| crystal | space group | system | theory | remark | energy difference ΔE with respect to the Amm2 ordered configuration [meV atom⁻¹] |
|---|---|---|---|---|---|
| orthorhombic Ga4NPAs2 | No. 38 | Imm2 configuration, 50% heteroatomic pairs | PBEsol | - | 0.000 |
| orthorhombic ordered AlP0.75As0.25 | No. 25 | - | vdW-DF-C09 | doubtful: it includes the strain energy of another functional's geometry | -0.726 |
| Hf3ZrN2 | Immm | - | r2SCAN | doubtful: it includes the strain energy of another functional's geometry | 0.230 |
| PbSi3C4 | Amm2 | Imm2 order | r2SCAN | doubtful: it includes the strain energy of another functional's geometry | -0.003 |
| cubic ordered Ba0.5Sr0.5ZrO3 | No. 225 | - | PBE | doubtful: it includes the strain energy of another functional's geometry | 3.365 |
| monoclinic In4Al2B2Sb3As5 | No. 5 | - | LDA | - | -1.295 |
| orthorhombic ordered Sc0.5In0.5N | No. 65 | - | PBEsol | - | 7.680 |